DFT results

r2SCAN gives rhombohedral BaCu3Si (space group R3m, no. 160) a density of 6.072 g/cm³, a mean distance to the nearest neighbour of 2.536 Å, a lattice constant a of 6.331 Å, a lattice constant c of 8.416 Å and a mean distance from the Cu site to its 4 nearest neighbours of 2.446 Å.
HSE06+D3(BJ) gives ThSe2Cl2 (space group C2/m) a volume of 28.0 Å³ per atom.
HISS+SOC predicts that hexagonal BiIn2 (space group P63/mmc, no. 194) has a volume of 29.1 Å³ per atom.
r2SCAN predicts that MAX-phase CGeV2 (pressure: 9 GPa) has a volume of 11.3 Å³ per atom.
MS-PBEl predicts that trigonal Hg4SSe3 (space group P3m1, no. 156) (lattice fixed to that of Cd4SSe3) has a calculated band gap of 0.00 eV.
rVV10 predicts that rhombohedral Al4CCl6O (space group R3m, no. 160) has a volume of 26.0 Å³ per atom.
SevenNet-0 (machine-learned potential) predicts that cubic FeMnV2 (space group Fm-3m, no. 225) (remark: without LO-TO splitting) has a highest zone-center phonon frequency of 202 cm⁻¹.
vdW-DF-cx gives tetragonal Au2Mn (space group I4/mmm, no. 139) a net magnetic moment of 1.34 μB per atom. Measurements on it find a saturation moment per atom of 1.16 μB (tetragonal, in a saturating field, field-induced ferromagnetic state, extrapolated to infinite field and 0 K, magnetization).
HSE06+D3(BJ) predicts that AsSe2 (space group C2/m) (remark: without LO-TO splitting) has a highest zone-center phonon frequency of 291 cm⁻¹.
PBEsol predicts that monoclinic O3Sn2Zn (space group P21/m, no. 11) has a formation energy of -1.21 eV per atom.
r2SCAN+D3(BJ) predicts that Te2O2SeS (space group Pm) has a density of 5.581 g/cm³, a mean distance to the nearest neighbour of 2.143 Å, a mean distance from Se to its 2 nearest neighbours of 2.622 Å and a mean distance from S to its 2 nearest neighbours of 2.516 Å.
PBEsol predicts that cubic AgGaInLa (space group F-43m, no. 216) has a shear modulus (Hill average) of 19.61 GPa, a Young's modulus (Hill average) of 53.79 GPa, an elastic constant C11 of 97.02 GPa, an elastic constant C12 of 56.36 GPa, an elastic constant C44 of 19.14 GPa and a Poisson's ratio (Hill average) of 0.372.